First-principles data

| Formula | Symmetry | System | Method | Computed band gap [eV] |
|---|---|---|---|---|
| monoclinic Si2SnGe | Cc | - | DFT (LDA) | 0.44 |
| Ti3Mo3Al2 | Pmm2 | on the lattice of W3Mo3Al2 | DFT-HSE06 | 0.00 |